Formula	Case	Functional	Remark	Result
Sn on Ge's site in free-standing monolayer GeS (puckered)	-	HSE06	such sites, shapes and spins missed their lab check	total magnetic moment (spin only) in charge state -2 0.0 Bohr magnetons; d_NN(Sn–S), q = -2 2.54 Å; Bader charge of the Sn atom in charge state -2 1.03 e
CC(O)CHC(C)O(ads) → CHC(C)O(ads) + CCO(ads) on Rh(211)	-	harmonic transition-state theory on rev-vdW-DF2	this method missed its lab check on barriers	log10 of the forward rate coefficient in s⁻¹ at 200 °C 0.2; log10 of the forward rate coefficient in s⁻¹ at 300 °C 2.7; log10 of the forward rate coefficient in s⁻¹ at 400 °C 4.5; log10 of the site-normalized backward rate constant in s⁻¹ at unit coverages, 300 °C 1.4
SiOCH model surface of methylated a-SiO2 (2.8 Si-CH3/nm², 1.4 OH/nm²)	reaction O-H* + RuO4 → O-RuO3(OH)*, 1.45 nm² cell	r²SCAN+rVV10	this method missed its lab check on barriers; one patch of a glass that a learned potential made; the slab may have a lower form	transition-state energy relative to the separated reactants 0.74 eV
wurtzite-type GaN with magnesium substituted on 25% and tantalum on 12.5% of the cation sites	stress-free, one quasi-random Ga30Mg12Ta6N48 cell, uniform polarization reversal through the layered hexagonal structure	r2SCAN	not checked against measurements	ferroelectric switching energy barrier 222.2 meV per formula unit; E_reversed − E_initial (dopants fixed in place) 1.7 meV per formula unit; ½ΔP on switching, c-axis component 125.1 μC/cm2